Simulation summary

- AlSb containing 10^20.62 Zn atoms/cm³, grown at 700 °C and anion richness 0.9 (0 = anion-poor, 1 = anion-rich): VASP (PBEsol with hybrid band edges) log₁₀(p/cm⁻³) 19.90, acceptor binding energy 0.0335 eV, supersaturation of the dopant 0.146 eV
- (001)-oriented CoLaSi surface (P4/nmm, tetragonal): learned potential, on a structure that it relaxed and DFT didn't H adsorption energy from a machine-learned potential (geometry optimized with that potential, not DFT) -0.13 eV, N adsorption energy from a machine-learned potential (geometry optimized with that potential, not DFT) -1.10 eV, E_ads(H) − E_ads(N) from an MLIP (MLIP-relaxed structure, no DFT relaxation) 0.97 eV
- RhBiO3 (R-3, rhombohedral): r2SCAN meta-GGA mean atomic volume 15.2 A^3/atom
- (100)-oriented AuCa2Si surface (C2/m, monoclinic): r2SCAN meta-GGA surface energy σ 0.56 J/m2
- Y2LiCI2 (P-3m1, trigonal): r2SCAN meta-GGA formation energy -1.03 eV atom⁻¹
- BaH2 (P63/mmc): HSE06 hybrid DFT calculated smallest valence-to-conduction band separation at the same k-point 3.73 eV
- Pt5InAs (P4/mmm): r2SCAN meta-GGA net spin moment 0.00 μB per atom
- 3C-SiC:NV⁻ (side Sn, back Ge, strain ε = (+0.9%, +2%, −1.6%)): our DFT code (PBE, 216 sites) D 940.5 MHz, E 19.3 MHz, C-13 Fermi contact constant A_FC at C1 95.4 MHz, ¹³C dipolar hyperfine coupling b at C1 19.7 MHz